Calculated properties

Q: What does r2SCAN+rVV10 give for cubic CrSnO4 in No. 198?
A: The orientationally averaged effective hole mass (harmonic average) is 2.180 m₀.

Q: What does HSE06 give for Na6S2Se in I4/mmm?
A: The average electron effective mass is 0.29 m₀.

Task: estimate the r²SCAN result for tetragonal Cs2NaLiSe2 in No. 115.
Answer: highest zone-center phonon frequency of the computed cell 278.4 cm^-1 and mixing energy relative to CsNaSe and CsLiSe in the P4/nmm structure 19.94 meV atom⁻¹

Q: What does vdW-DF2 give for tetragonal SnO2 in No. 82?
A: The formation energy per atom is -1.40 eV atom⁻¹.
Experimentally, SnO2 (tetragonal, P42/mnm) has a formation enthalpy of -580.7 kJ/mol (298 K).